| compound | symmetry | system | method | remark | result |
|---|---|---|---|---|---|
| threefold-coordinated (sp²) amorphous BN | - | one Xe atom, at one cell's lowest site, centred 3.22 Å from the nearest atom of the undisturbed glass, closest contact Xe to B 3.23 Å | r2SCAN+rVV10 | not checked against measurements; the glass is a bond-switching model | E(host + dissolved gas) − E(host) − E(free gas) -0.45 eV; zero-point vibrational energy (ZPVE) correction to the solution energy 0.01 eV |
| interstitially incorporated Ru in amorphous Si3N4 | - | charge +4, Fermi level at mid-gap, mean over cells' lowest sites | r2SCAN+rVV10 on r2SCAN geometries | not checked against measurements; a learned potential made the glass; charge or spin leaves the guest in some cells; the guest binds to a flaw of the glass in some cells | solution energy referenced to bulk Ru 8.41 eV; dissolution energy with respect to a free Ru atom 1.74 eV |
| interstitially incorporated B in amorphous Ta4N5 | - | relaxed from the largest voids, mean over sites | DFT (r2SCAN) | not checked against measurements; a learned potential made the glass; the glass settled further at some sites | solution energy referenced to bulk B 0.34 eV |
| MoSi2 | I4/mmm | Na on Mo's site | PBEsol on r2SCAN geometries | not checked against measurements; may not be converged with the cell's size | dissolution energy of Na with elemental bulk Na and Mo as reference states 4.80 eV |
| amorphous SiOCN with 11% H and one added Al atom | - | charge +2, Fermi level at mid-gap, mean over cells' lowest sites | DFT (r2SCAN) | not checked against measurements; the glass is a bond-switching model; charge or spin leaves the guest in some cells | solution energy referenced to bulk Al 2.85 eV; dissolution energy with respect to a free Al atom -0.73 eV |
| H-containing amorphous SiBCN (8 at.% H, simulated as Si28B24N54C8H10) | - | one N2 molecule, at one cell's lowest site, centred 3.06 Å from the nearest atom of the undisturbed glass, closest contact N to H 2.64 Å | rev-vdW-DF2 on r2SCAN+rVV10 geometries | not checked against measurements; the glass is a bond-switching model; for the intact gas, which may also react with the glass | E(host + dissolved gas) − E(host) − E(free gas) -0.39 eV |
| MoN (molybdenum mononitride) | Pnma | H(i) defect, most stable site, H next to 3 Mo and 4 N, H taken from H2 gas | DFT (r2SCAN) | not checked against measurements; the defect's cell may have distorted, which slightly raises its energy | heat of solution without zero-point correction 1.92 eV; E_sol (with ZPE) 2.05 eV |
| interstitially incorporated Zn in amorphous Ti37Al27C36 | - | relaxed from the largest voids, mean over sites | DFT (r2SCAN) | not checked against measurements; a learned potential made the glass; the glass settled further at some sites | solution energy referenced to bulk Zn 0.40 eV |
| interstitially incorporated Ru in amorphous Ru70Ta30 | - | relaxed from the largest voids, mean over sites | RPBE on r2SCAN geometries | not checked against measurements; a learned potential made the glass | solution energy referenced to bulk Ru 0.11 eV |
| Ti2AlC | P6_3/mmc | H(i) defect, most stable site, H taken from H2 gas | RPBE on rescaled r2SCAN geometries | not checked against measurements | heat of solution without zero-point correction -0.11 eV; heat of solution with the ZPE correction calculated in r2SCAN 0.00 eV |
| NiAl | Pm-3m | Rh on Al's site, rich limits set by the pure elements or spontaneous vacancies, ignoring other compounds | DFT (r2SCAN) | not checked against measurements | solution energy of Rh under Ni-rich conditions, relative to bulk Rh -0.06 eV; solution energy of Rh under Al-rich conditions, relative to bulk Rh 1.00 eV |
| added Ir atom in a-SiCN:H (H content 39 at.%) | - | charge +3, Fermi level at mid-gap, mean over cells' lowest sites | HSE06 on r2SCAN geometries | not checked against measurements; the glass is a bond-switching model; the glass settled further in some cells | dissolution energy with respect to a free Ir atom 0.02 eV |
| Ta2C (tantalum hemicarbide) | P-3m1 | Ru(C) defect | RPBE on r2SCAN geometries | not checked against measurements | solution energy of Ru relative to bulk Ru and diamond 6.78 eV |
| amorphous Si3N4 network | - | one Ar atom, at one cell's lowest site, centred 2.28 Å from the nearest atom of the undisturbed glass, closest contact Ar to N 2.54 Å | rev-vdW-DF2 on r2SCAN+rVV10 geometries | not checked against measurements; a learned potential made the glass | E(host + dissolved gas) − E(host) − E(free gas) 2.39 eV |
| ZrB2 (zirconium diboride) | P6/mmm | Ru(i) defect | PBEsol on r2SCAN geometries | not checked against measurements; may not be converged with the cell's size; it pushes an atom of B off its site | solution energy of Ru relative to bulk Ru 9.03 eV |
| Ta | Im-3m | H trapped at a vacancy, H next to 5 Ta, including the vacancy's formation, H taken from H2 gas | RPBE on rescaled r2SCAN geometries | not checked against measurements | heat of solution without zero-point correction 2.33 eV; heat of solution with the ZPE correction calculated in r2SCAN 2.35 eV |
| Mo2C (dimolybdenum carbide) | Pbcn | H bound to the C vacancy, H next to 6 Mo, including the vacancy's formation, H taken from H2 gas, removed C referred to the pure element | RPBE on rescaled r2SCAN geometries | not checked against measurements | heat of solution without zero-point correction 0.68 eV; heat of solution with the ZPE correction calculated in r2SCAN 0.71 eV |
| interstitially incorporated Rh in amorphous SiO2 | - | charge -1, Fermi level at mid-gap, mean over cells' lowest sites | HSE06 on r2SCAN geometries | not checked against measurements; a learned potential made the glass | dissolution energy with respect to a free Rh atom 0.72 eV |
| amorphous Si4O5N2 network | - | one Cl2 molecule, at one cell's lowest site, centred 3.03 Å from the nearest atom of the undisturbed glass, closest contact Cl to O 2.96 Å | PBE0-D3(BJ) on r2SCAN+rVV10 geometries | not checked against measurements; a learned potential made the glass; for the intact gas, which may also react with the glass | E(host + dissolved gas) − E(host) − E(free gas) -0.48 eV |
| an extra In atom in hydrogenated amorphous carbon (a-C:H) with 36% H | - | charge +1, Fermi level at mid-gap, mean over cells' lowest sites | DFT (r2SCAN) | not checked against measurements; the glass is a bond-switching model | solution energy referenced to bulk In 1.86 eV; dissolution energy with respect to a free In atom -0.54 eV |
| TaSi2 | P6222 | Ti on Si's site, rich limits set by the pure elements or spontaneous vacancies, ignoring other compounds | PBEsol on r2SCAN geometries | not checked against measurements | solution energy of Ti under Ta-rich conditions, relative to bulk Ti 0.23 eV; solution energy of Ti under Si-rich conditions, relative to bulk Ti 1.10 eV |
| TaN (tantalum nitride) | P-6m2 | Ti(Ta) defect, rich limits set by the pure elements or spontaneous vacancies, ignoring other compounds | PBEsol on r2SCAN geometries | not checked against measurements | solution energy of Ti under Ta-rich conditions, relative to bulk Ti -0.73 eV; solution energy of Ti under N-rich conditions, relative to bulk Ti -3.40 eV |
| added Cu atom in a-SiCN:H (H content 21 at.%) | - | charge +1, Fermi level at mid-gap, mean over cells' lowest sites | PBEsol on r2SCAN geometries | not checked against measurements; the glass is a bond-switching model; the guest binds to a flaw of the glass in some cells; the glass settled further in some cells | solution energy referenced to bulk Cu 1.02 eV; dissolution energy with respect to a free Cu atom -3.06 eV |
| borophosphosilicate glass with three B and two P to 14 Si (modelled as Si28B6P4O75) | - | one N2 molecule, at one cell's lowest site, centred 2.82 Å from the nearest atom of the undisturbed glass, closest contact N to O 2.91 Å | rev-vdW-DF2 on r2SCAN+rVV10 geometries | not checked against measurements; the glass is a bond-switching model | E(host + dissolved gas) − E(host) − E(free gas) -0.16 eV |
| H-free amorphous silicon oxycarbide with 9 at.% C (Si42C10O64 model) | - | one N2 molecule, at one cell's lowest site, centred 3.26 Å from the nearest atom of the undisturbed glass, closest contact N to O 3.16 Å | rev-vdW-DF2 on r2SCAN+rVV10 geometries | not checked against measurements; the glass is a bond-switching model; for the intact gas, which may also react with the glass | E(host + dissolved gas) − E(host) − E(free gas) -0.31 eV |
| interstitially incorporated Mo in amorphous Zr2Al2O7 | - | charge +2, Fermi level at mid-gap, mean over cells' lowest sites | r2SCAN+rVV10 on r2SCAN geometries | not checked against measurements; a learned potential made the glass | solution energy referenced to bulk Mo 1.28 eV; dissolution energy with respect to a free Mo atom -4.71 eV |
| yttrium interstitial in methylated silica glass (SiCOH) with two methyls per three silicon atoms | - | charge 0, mean over cells' lowest sites | DD-PBE0 on r2SCAN geometries | not checked against measurements; the glass is a bond-switching model | dissolution energy with respect to a free Y atom -2.52 eV |
| a-C:H network whose H atomic fraction is 36% (represented by C96H54) | - | one Xe atom, at one cell's lowest site, centred 2.33 Å from the nearest atom of the undisturbed glass, closest contact Xe to H 2.45 Å | rev-vdW-DF2 on r2SCAN+rVV10 geometries | not checked against measurements; the glass is a bond-switching model | E(host + dissolved gas) − E(host) − E(free gas) 1.25 eV |
| interstitially incorporated Fe in amorphous SiO2 | - | charge +2, Fermi level at mid-gap, mean over cells' lowest sites | DFT (r2SCAN) | not checked against measurements; a learned potential made the glass | solution energy referenced to bulk Fe 3.48 eV; dissolution energy with respect to a free Fe atom -1.15 eV |
| amorphous HfO2 network | - | one N2 molecule, at one cell's lowest site, centred 1.79 Å from the nearest atom of the undisturbed glass, closest contact N to O 2.26 Å | r2SCAN on r2SCAN+rVV10 geometries | not checked against measurements; a learned potential made the glass; bonds of the glass change; for the intact gas, which may also react with the glass | E(host + dissolved gas) − E(host) − E(free gas) 2.25 eV |
| CoSi2 (cobalt disilicide) | Fm-3m | Mg(i) defect | RPBE on r2SCAN geometries | not checked against measurements | solution energy of Mg relative to bulk Mg 1.41 eV |
| TiAlN2 | I41/amd | interstitial Ni, an ordered alloy | DFT (r2SCAN) | not checked against measurements | solution energy of Ni relative to bulk Ni 6.25 eV |